Computed values

- Rh (space group Fm-3m), Ti-Ti pair (Ti on Rh's site), 108-site supercell: r²SCAN Ti–Ti distance in the lowest-energy configuration found 3.78 angstrom